First-principles data

[SOGGA] ordered AuMg0.5Zn0.5 (P4/mmm): elastic constant C33 = 120.9 GPa, elastic constant C44 = 67.23 GPa, Poisson's ratio (Hill average) = 0.380
[HSE06] Al4PN3 (P-43m) (remark: doubtful: it includes the strain energy of another functional's geometry): energy of formation = -1.0 eV per atom
[r2SCAN] Mg4ZrSnO8 (P2/m): mean electron mass = 0.47 electron masses
[rVV10] LaAuAl (Imm2), on the lattice of LaZnAl: density of states within about 0.4 eV of the Fermi level = 0.645 states/eV per atom
[LDA] YCuAs (P-6m2): calculated band gap = 0.0 eV
[rev-vdW-DF2] ZrSc5Ru2Pt4 (I4/mmm) (remark: doubtful: it includes the strain energy of another functional's geometry): energy of mixing from Sc3RuPt2 and Zr3RuPt2 in the P4/mmm structure = 20.69 meV/atom
[HSE06] BaPbBO3Br (P3), +1.2% biaxial strain in the (0001) plane: calculated band gap = 5.2 eV
[SevenNet-0 (machine-learned potential)] Sr4ZnIn (P4/mmm), +1.2% uniaxial strain along [001]: lowest optical phonon at the zone centre (negative if imaginary) = 13.98 cm⁻¹
[HSE06] Rb3K3Te2SSe3 (R3): density = 3.120 g/cm³, mean distance to the nearest neighbour = 2.922 Å, lattice constant a = 9.366 Å, lattice constant c = 18.87 Å, mean distance from Te to its nearest neighbour = 2.593 Å, mean distance from S to its nearest neighbour = 2.285 Å
[MACE-MPA-0 (machine-learned potential)] YAgO2 (P6_3/mmc): energy of formation = -2.4 eV per atom
[HSE06] MoRu3Al2 (Cmmm): energy of formation = -0.7 eV per atom
[rVV10] ZrSn3S7Se (P3m1), +3.38% shear strain between [11-20] and [1-100]: lowest optical phonon at the zone centre (negative if imaginary) = 18.88 cm⁻¹